DFT results

Compound  Symmetry  System  Functional  Remark  Result
HfFe2Ge  Fm-3m  -  vdW-DF  -  lowest zone-centre optic mode frequency (negative when imaginary) 193.2 1/cm
MgZnGa  No. 194  -  PET-OMat-S (machine-learned potential)  -  G_VRH 13.74 GPa; VRH Young's modulus 37.66 GPa; elastic stiffness constant C11 88.09 GPa; elastic stiffness constant C12 48.76 GPa; elastic stiffness constant C13 37.43 GPa; elastic stiffness constant C33 47.33 GPa
Fe5In  No. 65  -  MACE-MPA-0 (machine-learned potential)  -  formation energy per atom 0.16 eV/atom
Ni4Ru3Al  Pmmm  -  MGGAC  -  mean density of states in a window of roughly ±0.2 eV centred on E_F 1.103 states/eV per atom
CrCo7  No. 123  -  DFT (PBEsol)  doubtful  formation energy per atom 0.03 eV/atom
Ge3SnHf2O9  No. 123  at 1.5 GPa  HSE06@PBE  -  theoretical lowest direct bandgap 3.144 eV
Pd2Cu3Ni2  No. 160  -  DFT (PBEsol)  -  net spin moment 0.11 μB per atom
Ge2Bi2S2Te3  No. 160  +1.6% biaxial strain in the (0001) plane  HSE06 hybrid DFT  -  theoretical bandgap energy 0.85 eV
ordered CuGe0.5Sn1.5O3  No. 8  -  HSE06 hybrid DFT  -  theoretical bandgap energy 1.41 eV
Sn8TeSe7  Cm  -  rev-vdW-DF2  -  volume 28.0 Å³ per atom
Ti2WAl  P4/mmm  -  DFT (PBEsol)  -  bulk elastic modulus 153 GPa
InGa5BP7  No. 160  -  DFT (PBEsol)  -  formation energy per atom -0.24 eV/atom
Ga2S3  No. 8  +0.8% uniaxial strain along [001]  r2SCAN meta-GGA  doubtful  hole effective mass (harmonic mean over directions) 1.113 m_0
Ta4IrZn3  No. 47  -  HSE06 hybrid DFT  -  volume 15.9 Å³ per atom
Co2Cu2Ni  No. 2  P-1 order with 61% unlike pairs  r2SCAN meta-GGA  -  configurational energy (C2/m ordering taken as zero) -3.661 meV/atom; Hill-averaged Poisson ratio 0.334; v_L (polycrystal) 5.482 km s⁻¹; polycrystalline transverse sound velocity 2.739 km s⁻¹; Debye characteristic temperature from elastic data 410.5 K
brownmillerite Sr2In2O5  -  -1.5% uniaxial strain along [010], other dimensions held  DFT (PBEsol)  -  E_strain 2.293 meV/atom; tension-positive uniaxial stress -2.800 GPa